DFT results

cubic Nb₃Sn, niobium-site molybdenum, sublattice concentration 1/24 / PBEsol / density of states within about 0.4 eV of the Fermi level 1.128 states/eV per atom
MgPtAs (space group F-43m), neutral Mg vacancy, 48-atom cell / HSE06 / density of states within about 0.4 eV of the Fermi level 0.350 states/eV per atom
Zr6FeAs2 (space group P-62m) / LDA / density of states within about 0.4 eV of the Fermi level 0.930 states/eV per atom
Mo2Se3Te (space group Pm) / rVV10 / density of states within about 0.4 eV of the Fermi level 0.341 states/eV per atom
Zr₄Zn₃Al (space group P4/mmm, no. 123), neutral zinc vacancy defect (site 1 of 2), 32-atom supercell / r²SCAN+SOC / density of states within about 0.4 eV of the Fermi level 0.725 states/eV per atom
HfTiCo₂Cu₂Al₂ (space group P-4m2, no. 115), neutral titanium antisite on the copper site, 32-atom supercell / PBEsol / density of states within about 0.4 eV of the Fermi level 0.710 states/eV per atom
CaLa2Cu2Al7 (space group C2/m), neutral Ca-on-La antisite, 36-atom cell / HSE06 / density of states within about 0.4 eV of the Fermi level 0.343 states/eV per atom
CoAl₃ (space group P4₂/mnm, no. 136), neutral aluminum antisite on the cobalt site, 32-atom supercell / r²SCAN / density of states within about 0.4 eV of the Fermi level 0.351 states/eV per atom
LaYPdCu (space group F-43m, no. 216), copper-site nickel, sublattice concentration 1/8 / optPBE-vdW / density of states within about 0.4 eV of the Fermi level 0.805 states/eV per atom
Au₄Ag₃Bi (space group Pmma, no. 51), gold-site cadmium (site 1 of 2), sublattice concentration 1/16 / PBEsol / density of states within about 0.4 eV of the Fermi level 0.280 states/eV per atom
Heusler LiNi2Ge (space group Fm-3m) / HSE06 / density of states within about 0.4 eV of the Fermi level 0.452 states/eV per atom
Ru₂B₃ (space group P6₃/mmc, no. 194), ruthenium-site palladium, 3.57% Pd-doped / r²SCAN+rVV10 / density of states within about 0.4 eV of the Fermi level 0.211 states/eV per atom
1T-ZrTe₂, zirconium-site lead, 25% Pb-doped / LDA / density of states within about 0.4 eV of the Fermi level 0.535 states/eV per atom
ordered Sn₀.₃Ge₀.₆Si₀.₁ (space group Cm, no. 8), germanium-site carbon (site 2 of 6), sublattice concentration 1/18 / PBEsol / density of states within about 0.4 eV of the Fermi level 0.097 states/eV per atom
Ru3PtGa4 (space group R-3m) / HSE12 / density of states within about 0.4 eV of the Fermi level 0.182 states/eV per atom
Hf₂Rh (space group Fd-3m, no. 227), neutral rhodium vacancy defect, 24-atom supercell / MS-B86bl / density of states within about 0.4 eV of the Fermi level 0.933 states/eV per atom
VTe₂ (space group P-3m1, no. 164) / r²SCAN+rVV10 / density of states within about 0.4 eV of the Fermi level 0.734 states/eV per atom / spin polarisation near the Fermi level 70.69 % / largest spin moment on one atom 1.660 μB
Hf₄ZnInC₂ (space group P-6m2, no. 187), neutral hafnium vacancy defect (site 2 of 2), 32-atom supercell / AM05 / density of states within about 0.4 eV of the Fermi level 0.461 states/eV per atom
Ni₃Cu₂Al (space group P-3, no. 147), neutral aluminum vacancy defect, 36-atom supercell / HSE06 / density of states within about 0.4 eV of the Fermi level 0.259 states/eV per atom / spin polarisation near the Fermi level -23.74 % / net spin moment of the cell 7.843 μB / largest spin moment on one atom 0.937 μB
TiTa₃Nb₂C₃ (space group P3m1, no. 156), neutral carbon vacancy defect (site 1 of 3), 36-atom supercell / PBEsol / density of states within about 0.4 eV of the Fermi level 0.628 states/eV per atom
Ru₃CoAgAl₅ (space group Cm, no. 8), neutral ruthenium vacancy defect (next to 1 Ag, 7 Al, 2 Co and 4 Ru), 30-atom supercell / PBEsol / density of states within about 0.4 eV of the Fermi level 0.571 states/eV per atom / spin polarisation near the Fermi level -24.91 % / net spin moment of the cell 6.298 μB / largest spin moment on one atom 1.784 μB
Ti₅Ge₃ (space group P6₃/mcm, no. 193), titanium-site copper (15-fold site), sublattice concentration 1/20 / vdW-DF-cx / density of states within about 0.4 eV of the Fermi level 0.725 states/eV per atom
Zr₂CoZn (space group P4/mmm, no. 123) / PBEsol / density of states within about 0.4 eV of the Fermi level 0.766 states/eV per atom / largest spin moment on one atom 0.902 μB
TaWMo₅ (space group I4mm, no. 107), neutral molybdenum vacancy defect (site 5 of 5), 35-atom supercell / PBEsol / density of states within about 0.4 eV of the Fermi level 0.594 states/eV per atom
Sr₃Cu₂Sn₇ (space group P2/m, no. 10), neutral tin vacancy defect (site 3 of 4), 24-atom supercell / r²SCAN+D3(BJ)-ATM+SOC / density of states within about 0.4 eV of the Fermi level 0.370 states/eV per atom
fluorite-type PtSn₂ (space group Fm-3m, no. 225), platinum-site iridium, sublattice concentration 1/8 / HSE06 (remark: doubtful) / density of states within about 0.4 eV of the Fermi level 0.240 states/eV per atom
Ti2O3 (space group Immm) / LDA / density of states within about 0.4 eV of the Fermi level 0.501 states/eV per atom
θ-Al₂Cu (space group I4/mcm, no. 140) / LAK / density of states within about 0.4 eV of the Fermi level 0.317 states/eV per atom
ScMn₄Al₈ (space group I4/mmm, no. 139), neutral aluminum vacancy defect (14-fold site), 26-atom supercell / PBEsol (remark: doubtful) / density of states within about 0.4 eV of the Fermi level 0.783 states/eV per atom / spin polarisation near the Fermi level -1.24 % / net spin moment of the cell 0.471 μB / largest spin moment on one atom 0.765 μB
FePd3 (space group P63/mmc), Co substituting for Fe, 1 in 6 / rMS-RPBEl / density of states within about 0.4 eV of the Fermi level 0.812 states/eV per atom / spin polarisation near the Fermi level -39.55 % / net spin moment of the cell 24.25 μB / largest spin moment on one atom 3.408 μB
LaPdZn11 (space group P-1), Hg substituting for Zn (next to 1 Pd and 9 Zn), 1 in 22 / r²SCAN / density of states within about 0.4 eV of the Fermi level 0.318 states/eV per atom
Sc₄Rh₂CuZn (space group R-3m, no. 166) / PBEsol / density of states within about 0.4 eV of the Fermi level 0.644 states/eV per atom